First-principles data

We ran rev-vdW-DF2//r2SCAN+rVV10 on the reaction H2O(g) → O(surface) + H2(g) on monolayer MoS2, after adsorbing 11.5 O per nm² (1.40 nm² cell) (remark: not checked against measurements; a rebuilt layer, which a real surface needn't reach) and found that its integral reaction energy at this coverage, averaged from zero coverage is 1.22 eV. We ran optB86b-vdW on a 5-layer stack of BN in Ab Ba Ab Ba Ab stacking (site letters run upward through the stack, cations lowercase and anions uppercase) (remark: not checked against measurements) and found that its valence band maximum with respect to the top-surface vacuum level is -5.996 eV and its vacuum-aligned CBM (top-side vacuum reference) is -1.759 eV. We ran r2SCAN+rVV10 with PBEsol's Born charges and ε∞ on an anatase TiO$_2$ supercell of 8 formula units with 1 Bi substituting for Ti and 1 F for O (T = 0 K, single domain, strain fixed at the zero-stress geometry, most favorable configuration found, SG Cm, ideal anatase cell axes, a ≤ b) (remark: this method missed its lab check; functionals give different space groups; the cell is polar, so this may be a frozen ferroelectric's response) and found that its large-signal ε$_r$ (E ∥ b, ±1 MV/cm) is 106, its induced polarisation along the b axis at 1 MV/cm is 9.32 μC/cm2 and its W$_{st}$ (1 MV/cm, E ∥ b) is 3.80 J/cm³. When isolated Sb atom on defective free-standing ML 1T-PtSe$_2$ (one V_Se, upper Se sublayer) is calculated with HSE06+rVV10 on r2SCAN+rVV10 geometries (remark: the same calculation in r2SCAN+rVV10 missed its lab check; may not be converged), the adsorption energy at the most stable site, relative to the isolated atom (positive = bound) is 4.13 eV, the transition-state energy for penetration relative to the free atom is -0.64 eV, the most favorable site energy, adatom on the perfect sheet as reference is -2.92 eV and the saddle-point energy for permeation through the sheet, relative to an adatom on the pristine sheet is 0.58 eV. We ran B2GP-PLYP-D3(BJ)//ωB97X-D3(BJ) on the gas-phase dissociation Co(PF3)2 → Co(PF3) + PF3 (remark: not checked against measurements; the double hybrid and the other functionals disagree; spin-contaminated; an electronic state is unsure) and found that its BDE at 0 K is 0.09 eV. When C$_\text{Si}$–S$_\text{Si}$ in diamond cubic Si [Fd$\bar{3}$m, #227] (charge +1, spin 1/2, about C3v symmetry, nucleus: Si with 4 Si at 2.35 to 2.36 Å, 5.53 Å from the atom with the most spin, mean of 3 alike) is calculated with HSE06 (remark: sensitive to the k-mesh; rough, as it's sensitive to the k-mesh; the isotropic part lacks core polarization), the isotropic hyperfine interaction with the ²⁹Si nucleus is -8.71 MHz and the axial component b of the ²⁹Si hyperfine tensor (A∥ = a + 2b) is -1.91 MHz. We ran r2SCAN+rVV10//rev-vdW-DF2 on atomic O on the mixed Al/Sc-terminated Al$_3$Sc(111) surface (remark: the same calculation in rev-vdW-DF2 missed its lab check) and found that its formation energy w.r.t. H$_2$O(g) + H$_2$(g) is -2.27 eV. When F$_\text{O}$–Si$_\text{Hf}$ in HfSiO$_4$ [I4$_1$/amd, #141] (charge -1, C1 symmetry, local vibrational mode: the only one, mainly a stretch of Si-F, in a phonon gap) is calculated with r2SCAN, the fraction of the mode's kinetic energy localized on the defect's F atom is 0.54, the fractional contribution to the mode kinetic energy from a Si neighbour 1.61 Å away from the F of the defect is 0.35 and the polar angle θ of the displacement relative to c (defect F) is 56 deg.